DFT results

1. free-standing (-111) slab of monoclinic (P21/c) ZrO2 with 6 cation layers, bare, doped with 1 N for O and 1 F for O per 44 Å² cell, dopants in the middle layers: r²SCAN on r²SCAN+rVV10 geometries (remark: not checked against measurements) N dopant solution energy vs. HF and NH3 taken in and H2O expelled 1.644 eV per N, magnitude of the doping-induced change in the vacuum-level step 0.11 eV
2. a free-standing (001) film of 6 cation layers cut from polar orthorhombic (Pca21) HfO2, polar axis c, 1×2 cell, with 2 × (OH⁻ added on the positive face and H⁺ added on the negative face), doped with 2 N for O and 1 O vacancy per 52 Å² cell, dopants in the outermost cation layer at the polarization's negative face: LDA on r²SCAN+rVV10 geometries (remark: not checked against measurements) reaction energy for N doping by NH3 with H2O given off 1.969 eV per N
3. unsupported (110) slab of rutile GeO2 (space group P42/mnm) containing 6 cation layers, 2×1 cell, bare, doped with 2 N for O and 1 O vacancy per 36 Å² cell, dopants in the outermost cation layer: r²SCAN+rVV10 (remark: not checked against measurements) reaction energy for N doping by NH3 with H2O given off 1.685 eV per N, ΔE_vac(doped) − ΔE_vac(undoped) with ΔE_vac taken as dopant-side face minus far face -0.32 eV
4. free-standing (111) slab of monoclinic (P21/c) Hf0.5Zr0.5O2 with 6 cation layers, Hf and Zr in alternate planes, bare, doped with 2 N for O and 1 O vacancy per 49 Å² cell, dopants in the middle layers: one-shot HSE06 on r²SCAN+rVV10 orbitals and geometries (remark: not checked against measurements) reaction energy for N doping by NH3 with H2O given off 2.991 eV per N